Simulation summary

Cd-substituted wurtzite ZnS (50% cation-site substitution) (stress-free, one quasi-random Zn24Cd24S48 cell) was studied in LDA (remark: not checked against measurements), where its stiffened longitudinal acoustic velocity along c equals 5.22 km s⁻¹. Within PBEsol, wurtzite GaN with Ca on 16.7% of the cation sites and Zr on 16.7% of the cation sites ((0001) film at -2% biaxial strain, one quasi-random Ga32Ca8Zr8N48 cell) (remark: not checked against measurements) is found to have a stiffened longitudinal acoustic velocity along c of 6.82 km s⁻¹.